Task: estimate the r2SCAN result for V5MoRu2C2N2 (C2).
Answer: mean distance from Mo to its 3 nearest neighbours 2.096 Å and mean distance from V to its 3 nearest neighbours 2.025 Å

Task: estimate the MACE-MPA-0+D3(BJ) (machine-learned potential) result for Mo₂S₂SeTe (Pm, monoclinic).
Answer: shear modulus (Hill average) 30.15 GPa, Young's modulus (Hill average) 76.75 GPa and Poisson's ratio (Hill average) 0.273

Q: What does v2-sregTM give for a film, in (110) orientation, of Ta₂S₃ (film thickness ~11 Å)?
A: The density of states within about 0.2 eV of the Fermi level is 0.405 states/eV per atom.

Q: What does r2SCAN give for the (001) surface of ZrTiGe (I4/mmm) (14.8 Å film)?
A: The surface energy is 1.72 J/m².

Q: What does r2SCAN give for a neutral interstitial H atom (Hᵢ) in TaWS₃Se (Pm, monoclinic) (periodic cell with 24 atoms)?
A: The density of states within about 0.4 eV of the Fermi level is 0.338 states/eV per atom.

Task: estimate the HSE06 result for a substitutional Lu impurity at the Mg site (LuMg) in CaIrO3-type MgSiO₃ (1 out of 6) (remark: doubtful: it includes the strain energy of another functional's geometry).
Answer: substitution energy 2.47 eV

Q: What does vdW-DF2 give for a neutral H monovacancy (VH) in a sheet of YHBrI (periodic cell with 36 atoms)?
A: The net spin moment of the cell is 1 μB.

Q: What does r2SCAN give for La8Sb3As2S3 (C2/m)?
A: The transverse speed of sound in a polycrystal is 2.564 km/s and the elastic Debye temperature is 271.7 K.